DFT results

MACE-MPA-0 (machine-learned potential) gives ordered PbS0.5Se0.5 (R-3m) (under an applied pressure of 0.5 GPa) a wavenumber of the lowest-lying optical phonon at the Brillouin zone centre (negative if imaginary) of 44.73 1/cm.

rev-vdW-DF2 gives TiO2 (anatase) (-2.25% strain applied along the [001] axis) a wavenumber of the lowest-lying optical phonon at the Brillouin zone centre (negative if imaginary) of 119.4 1/cm.

DFT-r2SCAN gives a sheet of W2TeSe3 a wavenumber of the lowest-lying optical phonon at the Brillouin zone centre (negative if imaginary) of 89.40 1/cm.

rigid-ion Morse (force field) predicts that ordered Sn0.5Ge0.5O2 (Cmmm) (+4.5% strain along [100], no Poisson relaxation) has a wavenumber of the lowest-lying optical phonon at the Brillouin zone centre (negative if imaginary) of 169.2 1/cm.

PET-OMAD-S (machine-learned potential) gives AgAuTe (Fddd) a wavenumber of the lowest-lying optical phonon at the Brillouin zone centre (negative if imaginary) of -27.00 1/cm.

PET-OMat-S (machine-learned potential) gives ordered Ge0.75Si0.25 (P-4m2) (+1.5% strain applied along the [100] axis) a wavenumber of the lowest-lying optical phonon at the Brillouin zone centre (negative if imaginary) of 88.41 1/cm.

PET-OMat-S+D3(BJ) (machine-learned potential) gives Sr2PdO3 (Immm) (-1% uniaxial strain along [001]) a wavenumber of the lowest-lying optical phonon at the Brillouin zone centre (negative if imaginary) of -116.7 1/cm.

EAM (force field) gives CuPt2Co (I-4m2) a wavenumber of the lowest-lying optical phonon at the Brillouin zone centre (negative if imaginary) of 126.6 1/cm.